- TiPdAu (I4mm): vdW-DF-cx formation enthalpy -0.63 eV atom⁻¹
- trigonal NaGeSb (P3m1): DFT-r2SCAN formation enthalpy -0.24 eV atom⁻¹
- PdPt5Cu2 (I4/mmm): DFT-r2SCAN formation enthalpy -0.09 eV atom⁻¹
- rhombohedral Cd<sub>4</sub>SnSe<sub>2</sub>Te<sub>3</sub> (R3m): DFT-r2SCAN formation enthalpy -0.47 eV atom⁻¹
- rhombohedral Cu<sub>3</sub>Sr (R-3m): DFT-HSE06 formation enthalpy -0.06 eV atom⁻¹
- KRbIn2As2O (Cm): SevenNet-l3i5+D3(BJ) (machine-learned potential) formation enthalpy -0.73 eV atom⁻¹
- tetragonal RuBaN (P4<sub>2</sub>/mmc): DFT-PBEsol formation enthalpy -0.26 eV atom⁻¹
- HfZrTiSe6 (Cm): rev-vdW-DF2 (remark: doubtful: it includes the strain energy of another functional's geometry) formation enthalpy -1.29 eV atom⁻¹